DFT results

* Zr$_{2}$Fe$_{3}$Ni$_{4}$ (No. 12): r²SCAN mean formation energy of a set of vacancies 1.82 eV
* Sc$_{2}$CoGe$_{2}$ (No. 12): r²SCAN mean formation energy of a set of vacancies 1.76 eV
* Cu$_{5}$Al$_{3}$ (No. 65): r²SCAN mean formation energy of a set of vacancies 0.40 eV
* Fe$_{2}$Be (No. 139): r²SCAN mean formation energy of a set of vacancies 1.50 eV
* Ni$_{4}$Pt (No. 74): r²SCAN mean formation energy of a set of vacancies 0.97 eV
* MnCoGa$_{2}$ (No. 123): r²SCAN mean formation energy of a set of vacancies 0.45 eV
* CaPtSn (No. 62): r²SCAN mean formation energy of a set of vacancies 1.51 eV
* MgAg$_{6}$Al$_{3}$ (No. 11): r²SCAN mean formation energy of a set of vacancies 0.34 eV
* V-phase Sc$_{2}$AlSi$_{2}$: r²SCAN mean formation energy of a set of vacancies 1.45 eV
* PdCu$_{7}$ (No. 225): r²SCAN mean formation energy of a set of vacancies 1.22 eV
* orthorhombic TbNi2In (Pmma): r²SCAN mean formation energy of a set of vacancies 1.24 eV
* RuIr$_{2}$ (No. 164): r²SCAN mean formation energy of a set of vacancies 2.23 eV